At the BEEF-vdW level, La2CI2 in P-3m1 shows an elastic constant C13 of 6.70 GPa, an elastic constant C33 of 23.32 GPa, an elastic constant C44 of 3.40 GPa and a Poisson's ratio (Hill average) of 0.307. According to HSE06, La2Ni2SnSiAs2 in P4mm has a bulk modulus of 77 GPa. At the GFN1-xTB (tight binding) level, Ag₇Cu in #166 (-3% equibiaxial strain in (0001)) shows a volume of 17.9 Å³ per atom. At the PBEsol level, GePd₂SiV₂ in #26 shows a density of states within about 0.4 eV of the Fermi level of 0.822 states/eV per atom, a spin polarisation near the Fermi level of 31.10 %, a shear modulus (Hill average) of 75.45 GPa, a Young's modulus (Hill average) of 199.4 GPa, a largest spin moment on one atom of 0.839 μB and a Poisson's ratio (Hill average) of 0.321.